Simulation summary

crystal & space group & theory & remark & hole mass (harmonic mean over directions) [m_e] \\
\hline
TiAuAl & F-43m & DFT (PBEsol) & doubtful & 1.839 \\